Simulation summary

crystal; case; theory; remark; result
a free-standing (101) film of 8 cation layers cut from monoclinic (P21/c) Hf0.5Zr0.5O2; Hf and Zr in alternate planes, with 3 H2O taken up on each face per 41 Å² cell; r2SCAN+rVV10; not checked against measurements; "mean cation Bader charge in cation layer 1 (counted from the surface, mean of both faces) 2.66 e; mean cation Bader charge in cation layer 2 (counted from the surface, mean of both faces) 2.67 e; mean cation Bader charge in cation layer 3 (counted from the surface, mean of both faces) 2.66 e; mean cation Bader charge in cation layer 4 (counted from the surface, mean of both faces) 2.67 e"
a free-standing (001) film of 4 cation layers cut from α-PbO2-type (Pbcn) SnO2; indexed on a 4.7 × 5.7 × 5.2 Å cell, bare; r2SCAN+rVV10; "not checked against measurements; it may have no barrier to the lower form; only metastable"; "mean cation Bader charge in cation layer 1 (counted from the surface, mean of both faces) 2.47 e; mean cation Bader charge in cation layer 2 (counted from the surface, mean of both faces) 2.59 e"
free-standing (100) film of 6 cation layers cut from body-centred tetragonal (P42/mnm) AlN; indexed on a 5.3 × 5.3 × 3.1 Å cell, 2×1 cell, with 3 H2O taken up on each face per 33 Å² cell; r2SCAN+rVV10; not checked against measurements; "mean cation Bader charge in cation layer 1 (counted from the surface, mean of both faces) 2.45 e; mean cation Bader charge in cation layer 2 (counted from the surface, mean of both faces) 2.42 e; mean cation Bader charge in cation layer 3 (counted from the surface, mean of both faces) 2.42 e"
a free-standing (100) film of 6 cation layers cut from body-centred tetragonal (P42/mnm) GaN; indexed on a 5.5 × 5.5 × 3.2 Å cell, 2×1 cell, with 4 H2O taken up on each face per 35 Å² cell; r2SCAN+rVV10; not checked against measurements; "mean cation Bader charge in cation layer 1 (counted from the surface, mean of both faces) 1.79 e; mean cation Bader charge in cation layer 2 (counted from the surface, mean of both faces) 1.64 e; mean cation Bader charge in cation layer 3 (counted from the surface, mean of both faces) 1.63 e"
a free-standing (11-20) film of 4 cation layers cut from α (corundum, R-3c) Ga2O3; indexed on a 5.0 × 5.0 × 13.4 Å cell, bare; r2SCAN+rVV10; not checked against measurements; "mean cation Bader charge in cation layer 1 (counted from the surface, mean of both faces) 1.91 e; mean cation Bader charge in cation layer 2 (counted from the surface, mean of both faces) 1.96 e"
P-3m1 hexagonal La2O3 (01-11) film, free-standing, 6 cation layers; indexed on a 3.9 × 3.9 × 6.1 Å cell, 2×1 cell, with 2 × (O added as a peroxide) on each face per 55 Å² cell; r2SCAN+rVV10; not checked against measurements; "mean cation Bader charge in cation layer 1 (counted from the surface, mean of both faces) 2.10 e; mean cation Bader charge in cation layer 2 (counted from the surface, mean of both faces) 2.08 e; mean cation Bader charge in cation layer 3 (counted from the surface, mean of both faces) 2.08 e"
a free-standing (010) film of 6 cation layers cut from polar orthorhombic (Pmn21) HfO2; indexed on a 3.4 × 5.1 × 3.8 Å cell, with 2 H2O taken up on each face per 26 Å² cell; r2SCAN+rVV10; not checked against measurements; "mean cation Bader charge in cation layer 1 (counted from the surface, mean of both faces) 2.65 e; mean cation Bader charge in cation layer 2 (counted from the surface, mean of both faces) 2.66 e; mean cation Bader charge in cation layer 3 (counted from the surface, mean of both faces) 2.66 e"